First-principles data

CdHgSeTe in Pmm2, no. 25 / PET-OMat-S (machine-learned potential) / lowest optical phonon at the zone centre (negative if imaginary) 23.57 cm⁻¹
ordered Rb0.5K0.5Cl in P4/mmm, no. 123, -2.4% uniaxial strain along [001] / GGA-PBE / lowest optical phonon at the zone centre (negative if imaginary) 29.39 cm⁻¹ / mean electronic relative permittivity 2.595 / long-wavelength refractive index (mean over directions) 1.611 / birefringence (extraordinary less ordinary index) -0.003
CrSBr in Pmmn, at 6 GPa / rev-vdW-DF2 / lowest optical phonon at the zone centre (negative if imaginary) 81.84 cm⁻¹
hexagonal potassium bismuthide in P63/mmc, no. 194, on the lattice of K3Sb / revPBE / lowest optical phonon at the zone centre (negative if imaginary) 28.59 cm⁻¹
L10 NiCu, +4.5% biaxial strain in the (100) plane, other dimensions held / EAM (force field) / lowest optical phonon at the zone centre (negative if imaginary) 145.4 cm⁻¹
In2AsSb in P3m1, +2% biaxial strain in the (0001) plane / GGA-PBE / lowest optical phonon at the zone centre (negative if imaginary) 32.85 cm⁻¹
sulfur (S) in P3121, no. 152 / rSCAN / lowest optical phonon at the zone centre (negative if imaginary) 93.46 cm⁻¹
ZrO2 in P42/nmc, -3.6% biaxial strain in the (001) plane / DFT-LDA / lowest optical phonon at the zone centre (negative if imaginary) 162.6 cm⁻¹
ordered AlP0.5As0.5 in R3m, no. 160 / PET-OMAD-S (machine-learned potential) / lowest optical phonon at the zone centre (negative if imaginary) 58.08 cm⁻¹
AgBiO2 (silver bismuth oxide) in R-3m, no. 166 / GGA-PBE / lowest optical phonon at the zone centre (negative if imaginary) -78.79 cm⁻¹
Mg2ZrTiO6 (magnesium zirconium titanium oxide) in I4mm, no. 107 / MACE-MPA-0 (machine-learned potential) / lowest optical phonon at the zone centre (negative if imaginary) -123.9 cm⁻¹
LiAgClBr in P4/mmm, no. 123 / MACE-MPA-0 (machine-learned potential) / lowest optical phonon at the zone centre (negative if imaginary) -165.5 cm⁻¹
Mg2GeO4 in Fd-3m / GGA-PBEsol / lowest optical phonon at the zone centre (negative if imaginary) 204.2 cm⁻¹ / mean electronic relative permittivity 3.381 / long-wavelength refractive index (mean over directions) 1.839 / birefringence (extraordinary less ordinary index) 0.000 [measured: refractive index 1.768 (spinel, at 589 nm)]
Ga in Cmce, +1% uniaxial strain along [010] / DFT-LDA / lowest optical phonon at the zone centre (negative if imaginary) 59.88 cm⁻¹
WSeTe in P63mc, no. 186, +1.5% biaxial strain in the (0001) plane, other dimensions held / PBE+D3(BJ) / lowest optical phonon at the zone centre (negative if imaginary) 25.52 cm⁻¹
Fe2CoNiB4 (iron cobalt nickel boride) in Pm, no. 6 / PET-OMat-S (machine-learned potential) / lowest optical phonon at the zone centre (negative if imaginary) 188.7 cm⁻¹